compound & space group & theory & result \\
\hline
Hf3Cu & Pm-3n, cubic & DFT-r2SCAN & abs. cross section per particle volume (small sphere in water, 400–700 nm) 15 μm²/μm³; abs. cross section per particle volume (small sphere in water, 700–1350 nm) 3.8 μm²/μm³ \\
K3La(AsO4)2 & P2_1, monoclinic & DFT-r2SCAN & K 3p electron count per atom (filled states) 6.0; occupied K 3p band center relative to the valence band maximum -11.31 eV; La 5d electron count per atom (filled states) 1.1; occupied La 5d band center relative to the valence band maximum -2.64 eV; La 4f electron count per atom (filled states) 0.2; occupied La 4f band center relative to the valence band maximum -1.57 eV \\
LaBiO4 & C2/c, monoclinic & DFT-r2SCAN & C11 233 GPa; C12 68.6 GPa; C13 109 GPa; C22 166 GPa; C23 86.5 GPa; C33 191 GPa \\
C6H8Cl2N2O2Zn & Pc, monoclinic & r2SCAN+rVV10 & bulk modulus B0 17 GPa \\